| formula | case | theory | remark | work function Φ of the adsorbate/substrate system [eV] |
|---|---|---|---|---|
| NiSi(010) (clean surface, Pnma indexing, b = shortest axis) | reacted GaEt3 (split into C2H5Ga (on Ni) and 2 × C2H5 (on Si)), surface concentration Γ = 0.89 nm⁻² | r²SCAN on r²SCAN+rVV10 geometries | the thin slab distorts; the surface is metastable, as it has a lower form; other products may be lower | 3.91 |